Task: estimate the DFT-PBEsol result for K₁₀N₃I (space group #187).
Answer: mass density 1.832 g/cm^3, mean nearest-neighbour distance 2.887 Å, lattice parameter along the a axis 10.37 Å, c lattice constant 5.446 Å and ⟨d⟩ from the I site to its 6 NNs 3.973 Å

Task: estimate the DFT-PBE result for Al₂Ga₃N₂Sb₃ (space group #160).
Answer: mass density 5.189 g/cm^3, mean nearest-neighbour distance 2.276 Å, lattice parameter along the a axis 3.800 Å, c lattice constant 50.41 Å and ⟨d⟩ from the N site to its 4 NNs 2.156 Å

Q: What does DFT-PBEsol give for Zr₃GeO₈ (space group #12)?
A: The mass density is 5.544 g/cm^3, the mean nearest-neighbour distance is 1.981 Å, the lattice parameter along the a axis is 9.404 Å, the unit cell dimension b is 6.340 Å, the c lattice constant is 4.765 Å and the conventional unit cell angle β is 90.17 degrees.

Q: What does DFT-PBEsol give for Ti₂MnO₄ (space group #227) (+1.5% uniaxial strain along [110])?
A: The mass density is 4.686 g/cm^3, the mean nearest-neighbour distance is 1.995 Å, the shortest Mn nearest-neighbour distance is 1.978 Å, the maximum first-shell bond length around manganese is 1.979 Å and the mean lateral strain ε_lat is -0.552 %.
Measurements on unstrained Ti2MnO4 (spinel, Fd-3m) find a density of 4.37 g/cm³ (pycnometry).

Q: What does DFT-r2SCAN give for AuAg₃Mg₄ (space group #229) (-2.25% biaxial strain in the (001) plane)?
A: The mass density is 7.279 g/cm^3, the mean nearest-neighbour distance is 2.841 Å, the shortest Mg nearest-neighbour distance is 2.841 Å, the maximum first-shell bond length around magnesium is 2.841 Å and the lattice strain perpendicular to the (001) planes is 3.346 %.

Q: What does DFT-PBEsol give for GaInAsSb (space group #25)?
A: The mass density is 5.572 g/cm^3, the mean nearest-neighbour distance is 2.582 Å, the lattice parameter along the a axis is 4.286 Å, the unit cell dimension b is 4.324 Å, the c lattice constant is 6.130 Å and the ⟨d⟩ from the Ga site to its 4 NNs is 2.580 Å.

Q: What does DFT-PBEsol give for LiNbO₃ (lithium niobate) (space group #146) (R3 order with 43% unlike pairs)?
A: The mass density is 4.322 g/cm^3, the mean nearest-neighbour distance is 1.862 Å, the lattice parameter along the a axis is 5.210 Å and the c lattice constant is 28.99 Å.
In experiments on LiNbO3 (R3c), the density is 4700 kg/m³ (single crystal, trigonal 3m).

Task: estimate the DFT-PBEsol result for FeMgF₄ (space group #65).
Answer: mass density 3.777 g/cm^3, mean nearest-neighbour distance 1.994 Å, lattice parameter along the a axis 6.672 Å, unit cell dimension b 6.801 Å, c lattice constant 3.026 Å and ⟨d⟩ from the Fe site to its 6 NNs 2.064 Å